| crystal | symmetry | functional | result |
|---|---|---|---|
| A15 Mo₃Sn | Pm3̄n, #223 | DFT (r2SCAN) | Mo 4d orbital occupancy per atom 5.3; occupied Mo 4d band centre relative to EF -2.81 eV; Sn 5s orbital occupancy per atom 1.2; occupied Sn 5s band centre relative to EF -9.24 eV; Sn 5p orbital occupancy per atom 2.8; occupied Sn 5p band centre relative to EF -4.22 eV |
| BiSF | P3m1, #156 | r2SCAN+rVV10 | Bi 6s orbital occupancy per atom 1.9; band center ε_6s − E_VBM of occupied Bi states -9.18 eV; Bi 6p orbital occupancy per atom 1.6; band center ε_6p − E_VBM of occupied Bi states -3.21 eV; S 3p orbital occupancy per atom 4.6; band center ε_3p − E_VBM of occupied S states -1.57 eV |
| Sr2MgAl | Fm-3m | DFT (r2SCAN) | Al 3p orbital occupancy per atom 3.4; occupied Al 3p band centre relative to EF -0.92 eV |
| Na₄CdUO₆ | C2/m, #12 | DFT (r2SCAN) | Cd 4d orbital occupancy per atom 9.9; band center ε_4d − E_VBM of occupied Cd states -6.75 eV; U 6d orbital occupancy per atom 1.8; band center ε_6d − E_VBM of occupied U states -3.00 eV; U 5f orbital occupancy per atom 2.5; band center ε_5f − E_VBM of occupied U states -1.63 eV |
| K2Pt(SeO3)2 | C2/m | r2SCAN+rVV10 | O 2p orbital occupancy per atom 4.9; band center ε_2p − E_VBM of occupied O states -3.85 eV |
| Nd₂Co₇B₃ | P6/mmm, #191 | DFT (r2SCAN) | Nd 5d orbital occupancy per atom 2.5; occupied Nd 5d band centre relative to EF -2.90 eV; Co 3d orbital occupancy per atom 7.8; occupied Co 3d band centre relative to EF -2.31 eV; B 2p orbital occupancy per atom 2.6; occupied B 2p band centre relative to EF -3.86 eV |
| Pa | I4/mmm | DFT (r2SCAN) | Pa 6d orbital occupancy per atom 2.8; occupied Pa 6d band centre relative to EF -1.84 eV; Pa 5f orbital occupancy per atom 1.6; occupied Pa 5f band centre relative to EF -0.91 eV |
| YSc₂Pt₂In₃ | Amm2, #38 | DFT (r2SCAN) | Y 4d orbital occupancy per atom 2.2; occupied Y 4d band centre relative to EF -2.72 eV; Sc 3d orbital occupancy per atom 1.8; occupied Sc 3d band centre relative to EF -2.32 eV; Pt 5d orbital occupancy per atom 9.0; occupied Pt 5d band centre relative to EF -3.63 eV |
| ScTiZn₂ | Fm3̄m, #225 | DFT (r2SCAN) | Sc 3d orbital occupancy per atom 2.2; occupied Sc 3d band centre relative to EF -1.62 eV; Ti 3d orbital occupancy per atom 3.1; occupied Ti 3d band centre relative to EF -1.26 eV; Zn 3d orbital occupancy per atom 9.9; occupied Zn 3d band centre relative to EF -7.25 eV |
| Tl₂Ag₃(PO₄)₃ | C2/c, #15 | DFT (r2SCAN) | P 3p orbital occupancy per atom 1.1; band center ε_3p − E_VBM of occupied P states -5.92 eV; O 2p orbital occupancy per atom 5.0; band center ε_2p − E_VBM of occupied O states -3.85 eV |
| C₅H₁₀Cl₃MoO₂ | P1̄, #2 | r2SCAN+rVV10 | Mo 4d orbital occupancy per atom 3.8; band center ε_4d − E_VBM of occupied Mo states -4.35 eV; H 1s orbital occupancy per atom 0.7; band center ε_1s − E_VBM of occupied H states -5.04 eV; C 2p orbital occupancy per atom 2.9; band center ε_2p − E_VBM of occupied C states -4.95 eV |
| VPdPtAu | P4mm | DFT (r2SCAN) | Au 5d orbital occupancy per atom 9.7; occupied Au 5d band centre relative to EF -4.26 eV |